We ran PBEsol on Ag4Al3GaTe8 [Cm] (-3% uniaxial strain along [001]) and found that its mean atomic volume is 30 A^3/atom. We ran DD-RSH-CAM on C16 Cl8 N2 [P$\bar{1}$] and found that its computed band gap E$_{g}$ is 2.8 eV. We ran TM on Se4 Ti3 [C2/m] (P = 4 GPa) (remark: doubtful) and found that its largest local magnetic moment (spin contribution) is 0.188 μB. We ran HSE06 on Ga3 La3 Ru2 [C2/m] and found that its computed band gap E$_{g}$ is 0.0 eV. When Ca1 Co2 La1 Si4 [Amm2] is calculated with HSE12, the computed band gap E$_{g}$ is 0.0 eV. When CoAg2Cu2 [I4/mmm] is calculated with mTASK, the DOS near E$_{F}$ (about ±0.2 eV) is 0.373 states/eV per atom, the spin polarization near E$_{F}$ is -33.79 % and the largest local magnetic moment (spin contribution) is 2.013 μB. When tantalum oxide tribromide [Aem2] is calculated with MS1 (remark: doubtful), the hole effective mass (harmonic mean over directions) is 2.106 m_0. We ran r2SCAN on ordered Sc$_{0.8}$Ga$_{0.2}$N [I4/m] and found that its E$_{f}$ is -1.8 eV atom⁻¹. We ran rVV10 on Cl1 Fe1 Mo1 O4 [P4/nmm] and found that its G$_{VRH}$ is 14.15 GPa, its Young's modulus (Voigt–Reuss–Hill average) is 37.71 GPa, its largest local magnetic moment (spin contribution) is 3.748 μB and its ν$_{VRH}$ is 0.332. We ran HSE06+D3 on C4Br4S3 [P-1] (+0.75% biaxial strain in the (010) plane) and found that its computed lowest direct band-gap energy E$_{dir}$ is 2.789 eV. We ran HSE06+D3 on ordered BBr$_{1.5}$I$_{1.5}$ [Pm] (P = 2 GPa) and found that its lattice parameter along the a axis is 6.422 Å, its lattice parameter b is 6.724 Å, its cell length c is 6.570 Å, its density ρ is 4.305 g/cm^3, its mean NN distance is 1.968 Å and its min. I–1NN distance is 2.095 Å. We ran MACE-MPA-0 (machine-learned potential) on Hf1 O4 Sn2 [P4$_{2}$/mbc] and found that its mean atomic volume is 18 A^3/atom.